Simulation summary

According to GGA-PBEsol, Co2BiO6 (space group P-31m) has a DOS near EF (about ±0.4 eV) of 0.648 states/eV per atom, a spin polarization near the Fermi level of -35.31 % and a maximum local spin moment of 0.534 μ_B.

According to HISS, CuSnSb(110) (space group F4̄3m, no. 216) (4.6 Å slab) has a calculated band-gap energy of 0.00 eV.

At the TASK level, a neutral native selenium interstitial (Seᵢ) in ordered Hf₀.₂₅Zr₀.₇₅Se₁.₅Te₀.₅ (space group P3m1, no. 156) (periodic cell with 36 atoms) shows a DOS near EF (about ±0.4 eV) of 0.175 states/eV per atom.

According to rev-vdW-DF2, La₃PtTe₂(100) (space group I4/mmm, no. 139) (8.9 Å slab) has a DOS near EF (about ±0.2 eV) of 0.934 states/eV per atom.

At the HSEsol level, the (10-10) surface of D019 Fe3Ga (space group P63/mmc) (4.4 Å film) shows a calculated band-gap energy of 0.00 eV.

According to GGA-PBEsol, Cd₆Hg₄Zn₂SbSe₁₁ (space group Cm, no. 8) (remark: doubtful: the moment doesn't fit the electron count, so bands are partly filled on this k-mesh) has a maximum local spin moment of 0.146 μ_B.

According to BEEF-vdW, the (110) surface of CeAl (space group Cmcm) (8.6 Å film) has a DOS near EF (about ±0.2 eV) of 2.554 states/eV per atom, a spin polarization near the Fermi level of 67.24 % and a maximum local spin moment of 1.122 μ_B.

According to optB88-vdW, the (001) surface of Ca3RhCu (space group Pmmn) (19.4 Å film) has a work function of 3.49 eV.